Computed values

[HSE06] LiScS2 (R-3m): volume = 17.8 Å³/atom
[r2SCAN+rVV10] Ba3LaSbSe3 (P4/mmm): net magnetic moment = 0.00 μB/atom
[a calculation of effective masses (r2SCAN on HSE06's structure, without spin-orbit coupling)] HgSc2O4 (Fd-3m, #227): distance from the holes' edge to the other spin's = 0.00 eV
[PBEsol, for the best-conducting or the mean polarisation] Ca7NiGe (P-6m2), wavelength: 633, thickness: 10: energy of the lowest plasmon for the best-conducting or the mean polarisation = 3.61 eV
[r2SCAN] CaCo2O4 (P2/m, #10): computed band gap = 1.57 eV
[GW (G0W0@r2SCAN)] RhBO3 (P6322, #182): computed band gap = 2.52 eV
[r2SCAN] LiAlS2 (Pna21): density = 2.05 g/cm³, energy above competing phases = -89 meV/atom, cohesive energy = 4.24 eV/atom
[r2SCAN, from the Fermi surface] eta-TiNi3: mean plasma frequency = 1.99 eV
[r2SCAN] LiNiGa2 (Fm-3m, #225): volume = 12.4 Å³/atom
[r2SCAN] rubidium disulfide (Rb2S2) (Immm, #71): electronic permittivity by r2SCAN = 2.78
[r2SCAN] Y2BiIn3O9 (P63cm, #185): net magnetic moment = 0.00 μB/atom
[r2SCAN] CdGaPS (R3m): formation energy = -0.63 eV/atom
[r2SCAN] PaHO (F-43m, #216): computed band gap = 0.00 eV
[r2SCAN] Tl2SnS2 (Fddd, #70): density = 6.53 g/cm³, energy above competing phases = 30 meV/atom, cohesive energy = 3.11 eV/atom
[r2SCAN] TiSiTe (P4/nmm): phonon-limited resistivity at 300 K = 17.5 μΩ cm
[r2SCAN+rVV10] strontium azide (Sr(N3)2) (C2/m, #12): density = 2.74 g/cm³, cohesive energy = 4.63 eV/atom; vs experiment: Sr(N3)2 (Fddd): density 2.73 g/cm³